{"compound": "Pd13Tl9", "space_group": "P-3m1", "system": "neutral Pd interstitial, 44-atom cell, Tl-rich", "method": "GGA-PBEsol", "defect formation enthalpy ΔHf [eV]": 1.28}
{"compound": "Ag3Pd4Te", "space_group": "I4/mmm, tetragonal", "system": "neutral antisite Ag on the Te sublattice, pure-element reservoirs, 32-atom supercell", "method": "MS-B86bl", "remark": "doubtful: it includes the strain energy of another functional's geometry", "defect formation enthalpy ΔHf [eV]": 0.73}
{"compound": "YNbAsO", "space_group": "P4/nmm", "system": "neutral Y-on-Nb antisite, 32-atom cell, from the pure elements", "method": "r²SCAN", "remark": "doubtful", "defect formation enthalpy ΔHf [eV]": 0.66}
{"compound": "Au3La3Zn8", "space_group": "P-1, triclinic", "system": "neutral native Au interstitial, pure-element reservoirs, 28-atom supercell", "method": "SG4", "remark": "doubtful: it includes the strain energy of another functional's geometry", "defect formation enthalpy ΔHf [eV]": 0.51}